Computed values

Q: What does r2SCAN meta-GGA give for the C54 TiSi2(001)/wurtzite AlN(000-1) (N-terminated) coincidence interface with Al at a substitutional Si site (substituting at Si site lying 2.8 Å from the interface plane, 1 solute per 0.79 nm² of interface area, 4:9 surface unit-cell matching, 0.1° relative rotation, AlN strains 2.5% and 1.9%, a ≤ b ≤ c axis order) (remark: not checked against measurements; an idealized interface, with no sites tried inside the AlN)?
A: The segregation energy from a substitutional site in bulk TiSi2 (negative if bound) is -0.87 eV.

Q: What does DFT (PBEsol) give for substitutional Sb_Si at the coincidence-site interface of C54-structure TiSi2(001) with WC-structured TaN(0001) terminated by Ta (solute coverage of one atom per 1.38 nm², surface unit cells matched 7:19, relative rotation 4.2°, -1.2% and -1.8% strain on TaN, a < b < c setting) (remark: not checked against measurements; an idealized interface, with no sites tried inside the TaN)?
A: The segregation energy from a substitutional site in bulk TiSi2 (negative if bound) (most stable site) is -0.36 eV.

Task: estimate the r2SCAN meta-GGA result for Mn_Si at the (113) twin boundary in C54 TiSi2 (Si-site substitution at a distance of 1.4 Å from the boundary plane, 0.72 nm² per solute atom, lattice parameters ordered a < b < c) (remark: not checked against measurements).
Answer: segregation energy from a substitutional site in bulk TiSi2 (negative if bound) -0.66 eV